At the HISS level, ZnGaAlS4 (space group I-4) shows a calculated Eg (direct) of 4.655 eV. According to PBEsol, TiPtCuAl (space group F-43m) has an enthalpy of formation of -0.72 eV per atom. According to r2SCAN, KVBr5Cl (space group Imm2) has a ⟨dNN⟩ for Br of 2.440 Å. According to r2SCAN, CaSnSeO6 (space group P312) (remark: doubtful: two programs disagree under PBEsol) has a birefringence Δn (ne − no) of -0.182. At the BEEF-vdW level, FeIr2Mg3 (space group P4/mmm) (remark: not the ground state) shows a density of states N(E) averaged over approximately EF ± 0.2 eV of 0.594 states/eV per atom, a spin polarisation in the vicinity of the Fermi level of -53.46 % and a highest spin magnetic moment among all atomic sites of 2.700 μ_B. At the PBEsol level, BeCd2O3 (space group Imm2) shows a conduction-band effective mass of 0.14 mₑ. At the HSE06 level, CaH4O2BrCl (space group Imm2) shows a calculated energy band gap of 6.14 eV. According to HSE06, Nb2NiSi2 (space group Immm) has a compression modulus of 220 GPa.